Calculated properties

* Sc₃GaCN (P3̄m1, trigonal), Ge substitutional on Ga, 1/6 substitution: r²SCAN lattice parameter a 3.245 Å, average of the 12 shortest interatomic distances from the doping site 3.132 Å
* SrBi2O4 (C2/m), Y substituting for Sr, 1 in 4: r2SCAN+D3(BJ) lattice parameter a 19.14 Å, unit-cell parameter b 4.258 Å, lattice parameter c 6.283 Å, average of the 7 shortest interatomic distances from the doping site 2.378 Å, ΔV/V (per-atom volumes) 0.750 %
* MgLa₂GeO₆ (R3̄, rhombohedral), C substitutional on O, 16.7% C-doped: HSE lattice parameter a 5.618 Å, lattice parameter c 13.67 Å, average of the 2 shortest interatomic distances from the doping site 2.099 Å, ΔV/V (per-atom volumes) 6.572 %
* TlSe-type In₀.₅Ga₀.₅Te (I4/mcm, tetragonal), S substitutional on Te, 6.25% S-doped: r²SCAN lattice parameter a 8.523 Å, lattice parameter c 6.734 Å, average of the 2 shortest interatomic distances from the doping site 2.302 Å, ΔV/V (per-atom volumes) -1.140 %
* HfCo₆As₄ (P6̄m2, hexagonal), Bi substitutional on As (9-fold site), 1/12 substitution: GGA-PBEsol lattice parameter a 6.787 Å, lattice parameter c 3.543 Å, average of the 9 shortest interatomic distances from the doping site 2.534 Å, ΔV/V (per-atom volumes) 2.979 %
* SrMgZn2Ga2 (C2/m): r²SCAN lattice parameter a 7.569 Å, unit-cell parameter b 4.363 Å, lattice parameter c 7.482 Å, ρ 5.137 g/cc, mean nearest-neighbour distance 2.717 Å, mean Zn–neighbor distance (3 nearest neighbors) 2.525 Å
* Mg₂CoZn₃ (R3̄m, rhombohedral): r²SCAN lattice parameter a 5.021 Å, lattice parameter c 12.22 Å
* La₂Au₃Cu (Pmm2, orthorhombic), Cd substitutional on Au (next to 3 Au), 1/12 substitution: r²SCAN lattice parameter a 3.808 Å, unit-cell parameter b 4.582 Å, lattice parameter c 8.129 Å, average of the 3 shortest interatomic distances from the doping site 2.746 Å, ΔV/V (per-atom volumes) 0.495 %
* Mg₃Cd₃Se₂Te₄ (P3m1, trigonal): r²SCAN lattice parameter a 4.492 Å, lattice parameter c 21.96 Å
* TiAl₃N₄ (I4/mmm, tetragonal), Pb substitutional on Ti, 20% Pb-doped: r²SCAN lattice parameter a 4.190 Å, lattice parameter c 8.311 Å, average of the 6 shortest interatomic distances from the doping site 2.306 Å, ΔV/V (per-atom volumes) 5.203 %
* Ge3Si (R3m), P substituting for Ge (site 1 of 6), 1 in 24: r²SCAN lattice parameter a 3.968 Å, lattice parameter c 38.80 Å, average of the 4 shortest interatomic distances from the doping site 2.420 Å, ΔV/V (per-atom volumes) 0.021 %
* La₃RhAl₃Sn₂ (P31m, trigonal), Sb substitutional on Sn, 1/6 substitution: r²SCAN lattice parameter a 7.547 Å, lattice parameter c 4.529 Å, average of the 9 shortest interatomic distances from the doping site 3.219 Å, ΔV/V (per-atom volumes) 0.196 %
* Ca₂Pt₂Ga (P1̄, triclinic), Li substitutional on Ga, 1/6 substitution: r²SCAN lattice parameter a 5.645 Å, unit-cell parameter b 5.674 Å, lattice parameter c 7.814 Å, average of the 4 shortest interatomic distances from the doping site 2.591 Å, ΔV/V (per-atom volumes) 0.284 %
* SrAg₂Al₃ (P6/mmm, hexagonal): r²SCAN lattice parameter a 5.628 Å, lattice parameter c 4.415 Å
* V₂OF₄ (P1̄, triclinic): HSE lattice parameter a 4.848 Å, unit-cell parameter b 5.578 Å, lattice parameter c 6.744 Å
* ordered Hf₀.₂Ti₀.₈C (I4/m, tetragonal): r²SCAN lattice parameter a 6.951 Å, lattice parameter c 4.406 Å